Q: What does r2SCAN+U give for orthorhombic MgFe₂F₆ in Pnnm, no. 58?
A: The mean Bader charge on magnesium atoms is 1.79 e, the mean Bader charge on iron atoms is 1.61 e and the mean Bader charge on fluorine atoms is -0.83 e.

Q: What does r2SCAN+rVV10 give for orthorhombic Rb₂CaInBr₅ in Cmc2₁, no. 36?
A: The mean Bader charge on rubidium atoms is 0.85 e, the mean Bader charge on calcium atoms is 1.56 e, the mean Bader charge on indium atoms is 0.69 e and the mean Bader charge on bromine atoms is -0.79 e.